tetragonal silver gold niobium telluride (AgAu₂NbTe₄) in P4̄2m, tetragonal | r2SCAN+rVV10 | formation enthalpy: -0.25 eV per atom
Sr3SbBr3 in I4132, (411) surface | DFT (r2SCAN) | surface energy per unit area: 0.36 J m-2
orthorhombic potassium neptunium oxide (KNpO₄) in Cmmm, orthorhombic | DFT (r2SCAN) | atomic volume: 17.7 Å3/atom
orthorhombic intermetallic TaVMo₄(331) surface in Cmmm, orthorhombic | DFT (r2SCAN) | surface energy per unit area: 3.22 J m-2
orthorhombic BeSiP₂ in Pna2₁, orthorhombic | hybrid DFT (HSE06) | calculated band gap: 1.89 eV
tetragonal Zr₈TiNbZn₂Sb₄ in I4̄2m, tetragonal | DFT (r2SCAN) | formation enthalpy: -0.65 eV per atom
InGaSbAs in Pca21 | hybrid DFT (HSE06) | calculated direct gap Eg^dir: 0.52 eV | mass density: 5.57 g/cm³
monoclinic KLa₆Hf₁₀Se₆S₂₀ in C2/m, monoclinic | DFT (r2SCAN) | formation enthalpy: -2.01 eV per atom
hexagonal cesium bismuth telluride (CsBiTe₂) in P6₃/mmc, hexagonal | hybrid DFT (HSE06) | calculated band gap: 1.62 eV
L21 Ru₂NbAl | DFT (r2SCAN) | mass density: 9.18 g/cm³ | formation energy with respect to competing phases: -185 meV atom⁻¹ | cohesive energy per atom: 6.40 eV per atom
rhombohedral (H₃O)SbTe₃O₁₂ in R3m, rhombohedral | hybrid DFT (HSE06) | calculated direct gap Eg^dir: 2.86 eV | calculated band gap including spin-orbit coupling: 2.57 eV
LaPb7 in P4/mmm | DFT (r2SCAN) | mass density: 10.68 g/cm³ | formation energy with respect to competing phases: 16 meV atom⁻¹ | cohesive energy per atom: 3.22 eV per atom | density of states at the Fermi energy: 0.52 per eV per atom